First-principles data

At the r2SCAN+U level, CrV2O4 in I41/a shows a linear pressure coefficient of Eg of -3.7 meV/GPa, a theoretical volumetric deformation potential of the energy gap of 0.53 eV, a theoretical direct band gap deformation potential ∂Eg,dir/∂ln V of 0.11 eV, a normalized volume derivative of the magnetic moment, (V/M)(dM/dV) of 0.06 and a bulk modulus B of 143 GPa. At the r2SCAN shifted to the HSE06 gap level, La2SrS2F4 in I4/mmm, no. 139 shows a theoretical blueshift of the absorption onset from the bandgap of 0.78 eV, a direct-transition absorption onset at α = 10 × 10⁴ cm⁻¹ of 4.32 eV, a direct optical absorption coefficient α at λ = 589 nm of 0.00 per μm and a photovoltaic efficiency limit of a 0.5 μm film from direct optical transitions of 1.7 %. At the HSE06 level, WO3 (tungsten oxide) in P-42_1m, no. 113 shows a theoretical bandgap of 2.50 eV. Experimentally, WO3 (phase not stated) has a band gap of 2.6 eV (direct). At the r²SCAN level, KAcO2 in R-3m shows a Bader volume averaged over K sites of 20.8 Å^3, a Bader volume averaged over Ac sites of 22.9 Å^3 and a Bader volume averaged over O sites of 18.5 Å^3. According to r2SCAN+rVV10, VCN2F in Cmcm, no. 63 has a hole DOS effective mass of 3.2 m0, a valence-band effective DOS at 300 K of 1.4e+20 cm⁻³ and a valence-band separation Ev1 − Ev2 within the VBM spin channel of 0.18 eV. According to r2SCAN+U, rhombohedral MnNiLa2O6 has a 3d-projected electron count per Mn site in the occupied bands of 4.8, an occupied Mn 3d band center relative to the valence band maximum of -4.08 eV, a 2p-projected electron count per O site in the occupied bands of 4.9 and an occupied O 2p band center relative to the valence band maximum of -2.71 eV. At the r²SCAN level, Hf3As2 (hafnium arsenide) in Pnma, no. 62 shows a Hf–As nearest-neighbor distance of 2.67 Å. According to r²SCAN, CoNi2Rh in I-4m2 has a theoretical bandgap of 0.00 eV. At the r²SCAN level, ScTi4Co5 intermetallic in P4/mmm, no. 123 shows a Fermi-level DOS projected onto Sc 3d orbitals (per eV per Sc atom) of 0.35, a Fermi-level DOS projected onto Ti 3d orbitals (per eV per Ti atom) of 0.68 and a Fermi-level DOS projected onto Co 3d orbitals (per eV per Co atom) of 0.18. At the r²SCAN level, Bi2AgSe3F in P2_1/m, no. 11 shows an electron effective mass of 0.24 m0. At the r²SCAN level, CeLaGeSi in Amm2, no. 38 shows a 5d-projected electron count per La site in the occupied bands of 2.2, a DOS-weighted average of E − EF over occupied La 5d states of -2.22 eV, a 4f-projected electron count per La site in the occupied bands of 0.2, a DOS-weighted average of E − EF over occupied La 4f states of -1.62 eV, a 5d-projected electron count per Ce site in the occupied bands of 2.3 and a DOS-weighted average of E − EF over occupied Ce 5d states of -1.84 eV. According to r²SCAN, Ni5SnAs2 (nickel tin arsenide) in Immm, no. 71 has a bulk modulus K of 162 GPa. According to r2SCAN+SOC, Mg8Co intermetallic in I4/mmm, no. 139 has a Co orbital moment for magnetization along the c axis of 0.079 μ_B and an orbital moment of Co for a-axis magnetisation of 0.067 μ_B. According to r2SCAN+rVV10, Ba12Pt5P (barium platinum phosphide) in C2/m, no. 12 has an average QTAIM charge of Ba of 0.88 e, an average QTAIM charge of Pt of -1.73 e and an average QTAIM charge of P of -1.87 e. According to r²SCAN, Mg4Ag intermetallic in I4/mmm, no. 139 has a cell volume per atom of 20.6 Å³/atom. According to r²SCAN, YPtGe2 (yttrium platinum germanide) in Immm, no. 71 (remark: metallic, and in good metals electrons carry most of the heat) has a Pugh's ductility index (B/G) of 2.10, a longitudinal speed of sound of 4.66 km s⁻¹, a shear wave velocity of 2.52 km s⁻¹, a vm of 2.81 km s⁻¹, a ΘD of 312 K and a κph,min of 0.75 W/m-K. At the r²SCAN level, Np2O2S in P-3m1 shows a 3p-projected electron count per S site in the occupied bands of 4.6 and an occupied S 3p band center relative to the valence band maximum of -3.74 eV. According to r²SCAN, ZrPd6Sn intermetallic in P4/mmm, no. 123 has an average QTAIM charge of Zr of 1.83 e, an average QTAIM charge of Pd of -0.44 e and an average QTAIM charge of Sn of 0.82 e. At the r2SCAN+rVV10 level, sulvanite-type NbCu3Te4 shows an electron effective mass of 1.00 m0. At the r²SCAN level, YInGe (yttrium indium germanide) in Cmcm, no. 63 shows a L* value of 81, a CIELAB a* of 1, a color parameter b* of 0.00 and a C*ab of 1. At the r2SCAN+rVV10 level, Ag3Pt3Te8 (silver platinum telluride) in R-3m, no. 166 shows a L* value of 73, a CIELAB a* of -1, a color parameter b* of 3 and a C*ab of 3. At the r2SCAN+U+rVV10 level, LiTl2VCl6 in C2/m shows a V–Cl nearest-neighbor distance of 2.38 Å, a Li–Cl nearest-neighbor distance of 2.48 Å and a Tl–Cl nearest-neighbor distance of 3.37 Å. At the r²SCAN level, MgH4C4O6 in I222, no. 23 shows an electron effective mass along a of 2.4 m0, a me* along c of 4.4 m0 and an effective electron mass in the b direction of 7.1 m0. According to r2SCAN+rVV10, CuGa2Cl8 (copper gallium chloride) in P2_1/c, no. 14 has a Cu magnetic moment of 0.58 μ_B.